Task: estimate the a mean-field microkinetic model on optB88-vdW//rev-vdW-DF2 (worse than guessing on published processes) result for the IrCl3/H2 thermal ALD process for Ir on Ir(111) (doses: 10 Pa for 2 s then 100 Pa for 10 s, with 5 s purges) (remark: this model missed its lab check; unlimited, CVD-like growth from an endless supply of gas).
Answer: net growth per cycle (GPC) of Ir at 300 °C 22 atoms/nm² and net growth per cycle (GPC) of Ir at 400 °C 1500 atoms/nm²